{"compound": "Zr6PtAl2", "space_group": "P-62m", "method": "hybrid DFT (HSE06)", "frequency of the lowest Γ-point optical mode (negative values denote imaginary frequencies) [1/cm]": 96.28}
{"compound": "TeSe2", "space_group": "C2", "method": "PBEsol on HSE06 bands+SOC", "electron mobility averaged over all directions at 300 K [cm²/Vs]": 607.4, "hole mobility μh at 300 K (averaged over directions) [cm²/Vs]": 123.2}
{"compound": "BaIrPdO6", "space_group": "P312", "system": "-2.4% biaxial strain in the (0001) plane", "method": "MS1", "maximum local spin moment [μB]": 1.407, "strain-induced change in total energy [meV/atom]": 11.53, "mean in-plane stress σ∥ (positive = tensile) [GPa]": -4.877}
{"compound": "Hf2RuCu", "space_group": "Fm-3m", "method": "r²SCAN+rVV10", "D(E) averaged from about 0.2 eV below to about 0.2 eV above EF [states/eV per atom]": 0.672, "⟨vF⟩ [10⁵ m/s]": 3.829}
{"compound": "tetragonal CaWO4", "system": "+1.5% uniaxial deformation along [001]", "method": "SevenNet-l3i5 (machine-learned potential)", "frequency of the lowest Γ-point optical mode (negative values denote imaginary frequencies) [1/cm]": 67.00}
{"compound": "geikielite (MgTiO3)", "space_group": "R-3", "system": "ε_biax = +1% in the (11-20) plane", "measured": "unstrained MgTiO3 (geikielite, R-3): band gap = 3.7 eV", "method": "DFT (r2SCAN)", "computed minimum direct energy gap [eV]": 4.011}
{"compound": "TiIr4Pt", "space_group": "F-43m", "method": "PBEsol+DMFT", "highest long-lived on-site d-electron moment in the paramagnetic (PM) phase [μB]": 0.048, "largest instantaneous d-shell magnetic moment [μB]": 1.588, "mass enhancement m*/m": 1.015}
{"compound": "Au2Ag2Al", "space_group": "I4/mmm", "system": "keeping the Pd2Ag2Al lattice", "method": "hybrid DFT (HSE06)", "D(E) averaged from about 0.2 eV below to about 0.2 eV above EF [states/eV per atom]": 0.208}